DFT results

compound & space group & case & method & median mean free path Λ of thermal energy carriers [nm] & median group speed of heat-conducting phonon modes [km/s] & median heat-carrier lifetime [ps] \\
\hline
Ho2SiO4S & Pbcm & at 300 K & DFT-r2SCAN & 20 & 2.4 & 8.8 \\